Calculated properties

With PBE, we obtain for InGa2AlO6 in Cm an orientationally averaged effective hole mass (harmonic average) of 5.629 m₀, a polycrystalline shear modulus in the Voigt-Reuss-Hill approximation of 43.34 GPa, an isotropic Young's modulus in the Voigt–Reuss–Hill (VRH) scheme of 117.5 GPa, a Poisson's ratio νH in the Hill approximation of 0.355 and a speed of sound (longitudinal, polycrystalline) of 5.972 km s⁻¹.
Calculations on AlCdInO₄ in R3m (+1.5% biaxial strain in the (0001) plane) with LDA (remark: doubtful) yield an orientationally averaged effective hole mass (harmonic average) of 2.934 m₀.
Calculations on ordered CuGa₀.₅Al₀.₅O₂ in C2/m with PBE+U (remark: doubtful) yield an orientationally averaged effective hole mass (harmonic average) of 2.610 m₀.
With PBEsol, we obtain for In₆MoO₁₂ in R3̄ an orientationally averaged effective hole mass (harmonic average) of 8.902 m₀.
With PBE, we obtain for ordered Sn₀.₅Si₀.₅O₂ in F4̄3m (remark: doubtful) an orientationally averaged effective hole mass (harmonic average) of 2.585 m₀.
With GLLB-SC, we obtain for ordered Cd₀.₅Zn₀.₅S₀.₅Se₀.₅ in Pmm2 an orientationally averaged effective hole mass (harmonic average) of 0.323 m₀.
With GLLB-SC, we obtain for Mg4SSeTe2 in Pm (remark: doubtful) an orientationally averaged effective hole mass (harmonic average) of 0.522 m₀.
Calculations on ordered InP₀.₇₅As₀.₂₅ in Cm with SCAN yield an orientationally averaged effective hole mass (harmonic average) of 0.094 m₀.
With vdW-DF, we obtain for ordered Zr₀.₂₅Ti₀.₇₅O₂ in Cmmm (-2.4% biaxial strain in the (010) plane) an orientationally averaged effective hole mass (harmonic average) of 2.746 m₀.
With PBEsol, we obtain for ordered Hf₀.₂₅Ti₀.₇₅O₂ in R3̄m (on the lattice of HfZr3O8) an orientationally averaged effective hole mass (harmonic average) of 0.625 m₀.
With LDA, we obtain for ordered ScSbS₁.₅Te₁.₅ in Cm an orientationally averaged effective hole mass (harmonic average) of 0.233 m₀.
With rev-vdW-DF2, we obtain for ordered K₀.₅Na₀.₅Cl in P3̄m1 (+1.5% biaxial strain in the (0001) plane, other dimensions held) an orientationally averaged effective hole mass (harmonic average) of 1.456 m₀, a strain energy of 1.776 meV per atom and a mean biaxial stress (tension positive) of 0.696 GPa.